Calculated properties

We ran LAK on C15 BiAu₂ (r2SCAN-relaxed structure) and found that its v_F (Fermi-surface average) is 9.25 ×10⁵ m/s.
When LuZn2 (space group Imma) (r2SCAN structure, axes a < b < c) is calculated with r2SCAN, the v_F (Fermi-surface average) is 6.43 ×10⁵ m/s.
When CsK2 (space group P63/mmc) (r2SCAN structure) is calculated with HSE06, the v_F (Fermi-surface average) is 6.12 ×10⁵ m/s.
We ran PBEsol on SrNb4O6 (space group P4/mmm) (r2SCAN structure) and found that its v_F (Fermi-surface average) is 4.98 ×10⁵ m/s.
When SnNb3S6 (space group P6322) (r2SCAN structure) is calculated with r2SCAN, the v_F (Fermi-surface average) is 3.84 ×10⁵ m/s.
We ran PBEsol on pyrite-type CuSe₂ (r2SCAN-relaxed structure) and found that its v_F (Fermi-surface average) is 4.42 ×10⁵ m/s.
We ran r2SCAN on Al₃NiY (space group #62) (r2SCAN cell and atomic positions, with c > a > b) and found that its v_F (Fermi-surface average) is 5.17 ×10⁵ m/s.
We ran r²SCAN + spin-orbit coupling on GaYI (space group #164) (r2SCAN-relaxed structure) (remark: without dispersion, so weakly bound layers or chains may lie too far apart) and found that its v_F (Fermi-surface average) is 2.75 ×10⁵ m/s.